Calculated properties

[PET-OMAD-S (machine-learned potential)] tetragonal Cs3InBr4 [I4/mmm]: Voigt–Reuss–Hill shear modulus = 5.57 GPa, VRH Young's modulus = 14.86 GPa, C11 = 33.12 GPa, C12 = 5.07 GPa, C13 = 6.02 GPa, C33 = 32.70 GPa
[MS-B86bl] rhombohedral IrPt3Sb8 (0001) surface [R-3], 11.2 Å slab (remark: doubtful): density of states N(E) averaged over approximately E_F ± 0.2 eV = 0.468 states/eV per atom
[BEEF-vdW] Co2PtNi4 [Imm2], (100) surface, 6.3 Å film: density of states N(E) averaged over approximately E_F ± 0.2 eV = 1.266 states/eV per atom, spin polarization around the Fermi energy = -73.47 %, largest single-site spin moment (m_max) = 1.979 μB
[PET-MAD-S 1.6 (machine-learned potential)] hexagonal Ca2Cu3Ge (10-10) surface [P63/mmc], 13.8 Å slab: specific surface energy = 0.86 J/m2
[MACE-MPA-0+D3(BJ) (machine-learned potential)] triclinic Bi4O7 [P-1]: formation energy from the elements = -1.38 eV atom⁻¹
[DFT-PBEsol] AgCuF6 [R-3], Zn substituting for Cu, 1 in 4: net spin magnetisation per cell = 1 μB, largest single-site spin moment (m_max) = 0.441 μB
[DFT (r2SCAN)] trigonal Ti3TaGa2C2 [P3m1], point defect Cl_C (next to 6 Ti), sublattice concentration 1/8: a-axis lattice constant = 3.097 Å, unit-cell edge length c = 13.44 Å, mean dopant–neighbour distance over the 6 closest atoms = 2.289 Å, per-atom volume change ΔV/V_0 = 1.810 %
[DFT-PBEsol] B1 CrN, point defect Si_Cr, sublattice concentration 1/16 (remark: not the ground state): density of states N(E) averaged over approximately E_F ± 0.4 eV = 0.895 states/eV per atom, spin polarization around the Fermi energy = 49.09 %, largest single-site spin moment (m_max) = 1.772 μB
[DFT (r2SCAN)] LuScNb2Si2 [P4mm]: volume per atom = 19.2 Å^3/atom
[DFT (r2SCAN)] tetragonal BaPd2Sn2 (100) surface [P4/nmm], 7.1 Å slab: mean NN distance = 2.811 Å, vertical distance between the film's topmost and bottommost nuclei = 5.092 Å, closest atom–atom distance = 2.576 Å
[DFT-PBEsol] Ba2AuP, (110)-oriented film, roughly 8 angstroms thick, using the ordered phase's crystallographic axes, outermost phosphorus atoms replaced by arsenic: electron affinity = 2.79 eV
[rev-vdW-DF2] cubic InCoSb [F-43m], point defect V_In (q = 0), pure-element reservoirs, 24-atom supercell (remark: doubtful: it includes the strain energy of another functional's geometry): formation energy E_f = 1.26 eV
[DFT (r2SCAN)] SC16 GaAs [Pa-3], W substituting for Ga, 1 in 16 (remark: doubtful: the moment doesn't fit the electron count, so bands are partly filled on this k-mesh): net spin magnetisation per cell = 1.592 μB, largest single-site spin moment (m_max) = 1.340 μB
[HSEsol] orthorhombic Mg8PdAu2 (001) surface [Immm], 6.2 Å slab (remark: doubtful): density of states N(E) averaged over approximately E_F ± 0.2 eV = 0.320 states/eV per atom
[PET-OMAD-S (machine-learned potential)] monoclinic In2Al3GaP6 [Cm]: volume per atom = 22.1 Å^3/atom
[DFT (LDA)] rhombohedral YAgOSe (11-20) surface [R-3m], 7.9 Å slab: valence band maximum below the vacuum level = 5.26 eV
[DFT (LDA)] 2H-YCuO2 (11-20) surface [P63/mmc], 7.0 Å slab: electron affinity = 2.38 eV
[DFT-PBEsol] monoclinic Si5Ge2CSn2 [Cm]: formation energy from the elements = 0.18 eV atom⁻¹
[PBEsol+SOC] orthorhombic K3Ta2NbO9 [Cmmm]: computed width of the largest electronic gap close to E_F = 1.731 eV, computed electronic gap between occupied and empty levels = 1.731 eV
[HSE06+D3(BJ)] rhombohedral In3Te4 [R-3m], point defect Gd_In (site 1 of 2), sublattice concentration 1/12: net spin magnetisation per cell = 7.142 μB, largest single-site spin moment (m_max) = 7.091 μB
[DFT-PBEsol] Cs4BeP2 [R-3m], (11-20) surface, 12.0 Å film: computed energy gap = 0.67 eV
[optB88-vdW] trigonal Sn3Ge4C [P3m1], point defect V_C (q = 0), pure-element reservoirs, 32-atom supercell (remark: doubtful: it includes the strain energy of another functional's geometry): formation energy E_f = -2.57 eV
[DFT-PBEsol] tetragonal Ti4MoNi [P4/mmm], point defect V_Ni (q = 0), pure-element reservoirs, 24-atom supercell: formation energy E_f = 2.05 eV
[mTASK] orthorhombic RbNaCdSe2 [Cccm]: direction-averaged hole mass m_h (harmonic mean) = 0.849 m_0
[HISS+SOC] rhombohedral Al5As3Sb2 [R3m]: computed energy gap = 1.42 eV
[DFT (r2SCAN)] rhombohedral Y2Ni2Se (10-11) surface [R-3m], 13.4 Å slab: density of states N(E) averaged over approximately E_F ± 0.2 eV = 0.602 states/eV per atom, spin polarization around the Fermi energy = -6.60 %, largest single-site spin moment (m_max) = 0.405 μB
[hybrid DFT (HSE06)] orthorhombic BeZnSeTe [Pmm2], point defect Be_Te (q = 0), 32 atoms per supercell: average outward movement of the atoms coordinating the defect site = -0.220 Å, maximum displacement of a host atom from its unrelaxed position = 0.640 Å
[DFT (r2SCAN)] In3GaP2Sb2 [Pm], neutral In vacancy (site 1 of 3), 32-atom cell: density of states N(E) averaged over approximately E_F ± 0.4 eV = 0.161 states/eV per atom
[DFT-PBEsol] rhombohedral Cs4MgAsP [R3m]: S-wave velocity of the polycrystalline material = 1.233 km/s, Debye temperature from elastic constants = 115.2 K, direction-averaged hole mass m_h (harmonic mean) = 1.390 m_0
[DFT (LDA)] orthorhombic CdZn2O3 [Fmmm]: volume per atom = 10.5 Å^3/atom
[hybrid DFT (HSE06)] NiGeO3 [R-3], (0001) surface, 4.5 Å film: magnetic moment per atom = 0.40 μ_B/atom
[hybrid DFT (HSE06)] tetragonal Mn2FeB2 (101) surface [P4/mbm], 7.7 Å slab: density of states N(E) averaged over approximately E_F ± 0.2 eV = 0.307 states/eV per atom, spin polarization around the Fermi energy = 11.30 %, largest single-site spin moment (m_max) = 3.635 μB